| crystal | symmetry | system | method | remark | result |
|---|---|---|---|---|---|
| Mo₄AsP₃ | Pm | - | MACE-MPA-0 (machine-learned potential) | - | bulk elastic modulus 218 GPa |
| Ba2Pd4SnSb3 | C222 | Pt substituting for Pd (site 2 of 3), 1 in 12 | r2SCAN | - | density of states within about 0.4 eV of the Fermi energy 0.495 states/eV per atom |
| In₂Sb₄Te₉ | Cm | - | MACE-MPA-0+D3(BJ) (machine-learned potential) | - | enthalpy of formation -0.18 eV/atom |
| Ti-Al compound TiAl₂ | P6₃/mmc | - | r2SCAN | - | a-axis lattice constant 5.115 Å; c 8.373 Å |
| silver bismuth tungsten oxide (AgBiW₂O₈) | C2/m | neutral oxygen vacancy (VO) (site 1 of 5), 24-atom host supercell | CAM-B3LYP | - | computed widest band gap in the vicinity of the Fermi level 5.016 eV; computed E_LUMO − E_HOMO 5.016 eV |
| U2Co2In | P4/mbm | (100) surface, 7.3 Å film | PBEsol | - | γ_surf 1.91 J/m2 |
| CaC2-type BaO₂(100) | - | d_slab = 9.4 Å | HSE06 | - | computed direct gap Eg,dir 2.801 eV |
| Fe-Co compound FeCo₂ | P-3m1 | - | r2SCAN+rVV10 | - | density of states within about 0.4 eV of the Fermi energy 0.746 states/eV per atom; electron spin polarization in an energy window around EF -63.35 %; maximum site-projected spin moment 3.013 Bohr magnetons |
| Ba-Mg-Pd-Al compound BaMgPdAl | R3m | gallium on the aluminum site (GaAl), site fraction 1/8 | r2SCAN | - | a-axis lattice constant 4.519 Å; c 18.50 Å; average bond length at the dopant site (6 nearest neighbors) 2.702 Å; relative change in volume per atom -0.274 % |
| Pd2Si | P31m | Cu substituting for Pd (4-fold site), 1 in 18 | LDA | - | density of states within about 0.4 eV of the Fermi energy 0.187 states/eV per atom |
| zirconium carbide (Zr₃C) | R-3m | (11-20) surface plane, d_slab = 9.7 Å | HSE06 | - | computed band gap Eg 0.00 eV |
| Sr-Ag-In compound SrAgIn₂ | Cmcm | neutral antisite silver on the indium sublattice (AgIn), 32-atom host supercell, chemical potentials taken from the elemental phases | PBEsol | - | defect formation energy 0.45 eV |
| MgZnPbSnTe₄ | P2/m | - | r2SCAN | - | mean atomic volume 29.2 Å^3/atom |
| barium tantalum oxide (BaTa₂O₆) | P-31m | - | MACE-MPA-0+D3(BJ) (machine-learned potential) | - | mean atomic volume 15.7 Å^3/atom |
| La2IrPd | Amm2 | - | r2SCAN | - | enthalpy of formation -0.86 eV/atom |
| indium aluminum phosphide (In₂AlP₃) | Cm | (010) surface plane, d_slab = 6.1 Å | PBEsol+D3(BJ) | - | CBM depth below vacuum 4.88 eV |
| SrMn₂SiGe | Cmcm | - | optB86b-vdW | doubtful: the result may owe much to the strain of another method's geometry | total magnetic moment per atom 1.24 μ_B/atom |
| FeSeS | P2₁/c | - | PBEsol | - | computed band gap Eg 0.59 eV |
| Mg-Pt-Cu compound MgPtCu₄ | F-43m | - | HSE12 | - | density of states within about 0.4 eV of the Fermi energy 0.247 states/eV per atom |
| indium iron cobalt nitride (In₂FeCo₉N₃) | P-3m1 | - | PBEsol+DMFT | - | largest lasting magnetic moment of any d shell in the paramagnetic regime 2.933 Bohr magnetons; max. d-shell μ_inst 3.046 Bohr magnetons |
| osmium ruthenium phosphide (OsRuP₄) | P2/m | (110) surface plane, d_slab = 7.5 Å | BLYP | - | computed band gap Eg 0.00 eV |
| Y3Ag2Al | P4/mmm | (110) surface, 10.1 Å film | r2SCAN | - | γ_surf 1.14 J/m2 |
| strontium gold aluminum germanide (SrAuAl₄Ge₂) | R-3m | neutral antisite gold on the germanium sublattice (AuGe), 32-atom host supercell | PBEsol | - | density of states within about 0.4 eV of the Fermi energy 0.252 states/eV per atom |
| zinc aluminum oxide (Zn₃Al₂O₆) | R3m | neutral zinc vacancy (VZn) (site 2 of 3), 44-atom host supercell | r2SCAN | - | average displacement of first-nearest-neighbor atoms away from the defect site 0.119 Å; largest host-atom relaxation distance 0.125 Å |
| UPS | P4/nmm | - | HSE06 | doubtful: it includes the strain energy of another functional's geometry | enthalpy of formation -1.54 eV/atom |
| GaAl₄P₂As₃(100) | Imm2 | d_slab = 7.9 Å | PBEsol | - | computed direct gap Eg,dir 1.504 eV |
| Sc-Hf-Al compound ScHf₂Al₃ | Imma | - | r2SCAN+SOC | doubtful: it includes the strain energy of another functional's geometry | enthalpy of formation -0.41 eV/atom |
| RhPd5 | Cmmm | (100) surface, 7.7 Å film | WC | - | electron work function 5.11 eV |
| Fe-Pt-Ni compound Fe₄PtNi | - | film, in (110) orientation,, slab thickness of about 8 Å, surface indexed in the ordered cell | WC | - | density of states within about 0.2 eV of the Fermi energy 1.086 states/eV per atom; electron spin polarization in an energy window around EF -68.70 %; maximum site-projected spin moment 2.862 Bohr magnetons |
| Co-Pd-Ni compound Co₂Pd₃Ni | P3m1 | (11-20) surface plane, d_slab = 7.9 Å | PBEsol | - | total magnetic moment per atom 0.88 μ_B/atom |
| Sb₂SSeI₂ | Pm | 2D sheet, 3-layer | TASK | doubtful | CBM depth below vacuum 4.05 eV |
| ZrPtS₃Te | P3m1 | neutral tellurium vacancy (VTe), 24-atom host supercell, chemical potentials taken from the elemental phases | HSE06 | doubtful: it includes the strain energy of another functional's geometry | defect formation energy 1.89 eV |